Calculated properties

r²SCAN run on hexagonal Sc8Se in P-62m, No. 189, neutral point defect v_Sc (13-fold site), 27-atom cell finished: density of states within about 0.4 eV of the Fermi level = 1.141 states/eV per atom
HSE06 run on rhombohedral Ti3TaC2N2 in R-3m, No. 166, neutral point defect v_Ta, 32-atom cell finished: density of states within about 0.4 eV of the Fermi level = 0.247 states/eV per atom